Simulation summary

r²SCAN+rVV10 predicts that Mo2O8PbSr [I-4, no. 82] has a mass density of 5.85 g cm⁻³, an energy relative to competing phases of 0 meV atom⁻¹ and a cohesive energy (E_coh) of 5.72 eV atom⁻¹.
r²SCAN+rVV10 predicts that CsNO3 [Pnma] has a mass density of 3.82 g cm⁻³ and a cohesive energy (E_coh) of 3.96 eV atom⁻¹. Measurements on CsNO3 (hexagonal, P31) find a density of 3.687 g/cm³.